MgCsH2F (space group P4/mmm, tetragonal) by r2SCAN => calculated Eg^dir 3.471 eV
rubidium hydrogen sulfide (RbHS) (space group Cmcm, orthorhombic) by WC => calculated Eg^dir 2.839 eV
TaAgCs2Se4 (space group Fddd, orthorhombic), ε = +2% along [010], all other strain components zero by HSE06 => calculated Eg^dir 3.091 eV
Zn2PbBeS4 (space group I-42m, tetragonal) by B3LYP+SOC => calculated Eg^dir 2.636 eV, polycrystalline shear modulus in the Voigt-Reuss-Hill approximation 12.62 GPa, VRH-averaged elastic modulus E 35.35 GPa, elastic stiffness coefficient c11 95.71 GPa, elastic stiffness coefficient c12 51.58 GPa, elastic stiffness coefficient c13 48.80 GPa
Mg3HgSe2Te2 (space group P3m1) by PBEsol => calculated Eg^dir 0.634 eV
strontium tungstate (SrWO4) (space group Cmc2_1, orthorhombic) by HSE06 => calculated Eg^dir 3.350 eV
GaCl2I (space group C2/m, monoclinic) by optPBE-vdW => calculated Eg^dir 2.653 eV
In2AgAsS2 (space group I-4m2, tetragonal) by GW (G0W0@r2SCAN) => calculated Eg^dir 0.599 eV
aluminum monotelluride (AlTe) (space group R3m, rhombohedral), under an applied pressure of 8 GPa by r2SCAN+D3(BJ) => calculated Eg^dir 2.534 eV
Ga5P2As2Sb (space group R3m, rhombohedral), under an applied pressure of 3 GPa by r2SCANh => calculated Eg^dir 0.818 eV
GaAl3C2O2 (space group Fmm2, orthorhombic) by LDA (VWN) => calculated Eg^dir 1.258 eV
SnGa2MgO6 (space group R3, rhombohedral) by AM05 => calculated Eg^dir 2.806 eV